## RhRuMgSb (space group F-43m)
DFT-r2SCAN results
Fermi-level DOS projected onto Ru 4d orbitals (per eV per Ru atom): 0.75
Fermi-level DOS projected onto Rh 4d orbitals (per eV per Rh atom): 0.53
Fermi-level DOS projected onto Sb 5s orbitals (per eV per Sb atom): 0.044
Fermi-level DOS projected onto Sb 5p orbitals (per eV per Sb atom): 0.20

## SrRhIrAs2 (space group I-4m2)
DFT-r2SCAN results
Fermi-level DOS projected onto Sr 4d orbitals (per eV per Sr atom): 0.41
Fermi-level DOS projected onto Rh 4d orbitals (per eV per Rh atom): 0.37
Fermi-level DOS projected onto Ir 5d orbitals (per eV per Ir atom): 0.39
Fermi-level DOS projected onto As 4s orbitals (per eV per As atom): 0.037
Fermi-level DOS projected onto As 4p orbitals (per eV per As atom): 0.29

## Rh3Ba2 (space group P-3m1)
r2SCAN+rVV10 results
Fermi-level DOS projected onto Ba 5d orbitals (per eV per Ba atom): 0.43
Fermi-level DOS projected onto Rh 4d orbitals (per eV per Rh atom): 2.05

## Al2CoMn (space group P4/mmm)
DFT-r2SCAN results
Fermi-level DOS projected onto Mn 3d orbitals (per eV per Mn atom): 0.54
Fermi-level DOS projected onto Co 3d orbitals (per eV per Co atom): 0.36
Fermi-level DOS projected onto Al 3p orbitals (per eV per Al atom): 0.14

## Ni7Au2 (space group P-31m)
DFT-r2SCAN results
Fermi-level DOS projected onto Ni 3d orbitals (per eV per Ni atom): 1.39
Fermi-level DOS projected onto Au 5d orbitals (per eV per Au atom): 0.21

## AgNi2Ca6 (space group Immm)
DFT-r2SCAN results
Fermi-level DOS projected onto Ca 3d orbitals (per eV per Ca atom): 0.52
Fermi-level DOS projected onto Ni 3d orbitals (per eV per Ni atom): 0.36
Fermi-level DOS projected onto Ag 4d orbitals (per eV per Ag atom): 0.029

## CuAu2Si (space group Imm2)
DFT-r2SCAN results
Fermi-level DOS projected onto Au 5d orbitals (per eV per Au atom): 0.098
Fermi-level DOS projected onto Cu 3d orbitals (per eV per Cu atom): 0.070
Fermi-level DOS projected onto Si 3p orbitals (per eV per Si atom): 0.45

## Ga3RuNi2 (space group P4/mmm)
DFT-r2SCAN results
Fermi-level DOS projected onto Ni 3d orbitals (per eV per Ni atom): 0.40
Fermi-level DOS projected onto Ru 4d orbitals (per eV per Ru atom): 0.46
Fermi-level DOS projected onto Ga 4s orbitals (per eV per Ga atom): 0.028
Fermi-level DOS projected onto Ga 4p orbitals (per eV per Ga atom): 0.18

## Ag3TeS3 (space group P21/m)
DFT-r2SCAN results
Fermi-level DOS projected onto Ag 4d orbitals (per eV per Ag atom): 0.089
Fermi-level DOS projected onto Te 5s orbitals (per eV per Te atom): 0.009
Fermi-level DOS projected onto Te 5p orbitals (per eV per Te atom): 0.65
Fermi-level DOS projected onto S 3p orbitals (per eV per S atom): 0.29

## Rh5Sc2Si3 (space group Cmc21)
DFT-r2SCAN results
Fermi-level DOS projected onto Sc 3d orbitals (per eV per Sc atom): 0.46
Fermi-level DOS projected onto Rh 4d orbitals (per eV per Rh atom): 0.33
Fermi-level DOS projected onto Si 3p orbitals (per eV per Si atom): 0.22

## RhNi3As8 (space group P2/m)
DFT-r2SCAN results
Fermi-level DOS projected onto Ni 3d orbitals (per eV per Ni atom): 0.24
Fermi-level DOS projected onto Rh 4d orbitals (per eV per Rh atom): 0.23
Fermi-level DOS projected onto As 4s orbitals (per eV per As atom): 0.029
Fermi-level DOS projected onto As 4p orbitals (per eV per As atom): 0.21

## Rh6CrV (space group P4/mmm)
DFT-r2SCAN results
Fermi-level DOS projected onto V 3d orbitals (per eV per V atom): 1.29
Fermi-level DOS projected onto Cr 3d orbitals (per eV per Cr atom): 1.26
Fermi-level DOS projected onto Rh 4d orbitals (per eV per Rh atom): 0.77

## Hf6PdGa2 (space group P-62m)
DFT-r2SCAN results
Fermi-level DOS projected onto Hf 5d orbitals (per eV per Hf atom): 0.87
Fermi-level DOS projected onto Pd 4d orbitals (per eV per Pd atom): 0.14
Fermi-level DOS projected onto Ga 4s orbitals (per eV per Ga atom): 0.016
Fermi-level DOS projected onto Ga 4p orbitals (per eV per Ga atom): 0.21

## In6Ti5Hf (space group Immm)
DFT-r2SCAN results
Fermi-level DOS projected onto Hf 5d orbitals (per eV per Hf atom): 0.57
Fermi-level DOS projected onto Ti 3d orbitals (per eV per Ti atom): 0.70
Fermi-level DOS projected onto In 5s orbitals (per eV per In atom): 0.009
Fermi-level DOS projected onto In 5p orbitals (per eV per In atom): 0.13

## Sn4VMg (space group I4/mcm)
DFT-r2SCAN results
Fermi-level DOS projected onto V 3d orbitals (per eV per V atom): 0.60
Fermi-level DOS projected onto Sn 5s orbitals (per eV per Sn atom): 0.037
Fermi-level DOS projected onto Sn 5p orbitals (per eV per Sn atom): 0.36

## Ga3Ru4B2 (space group P4/mmm)
DFT-r2SCAN results
Fermi-level DOS projected onto Ru 4d orbitals (per eV per Ru atom): 0.44
Fermi-level DOS projected onto Ga 4s orbitals (per eV per Ga atom): 0.010
Fermi-level DOS projected onto Ga 4p orbitals (per eV per Ga atom): 0.073
Fermi-level DOS projected onto B 2p orbitals (per eV per B atom): 0.098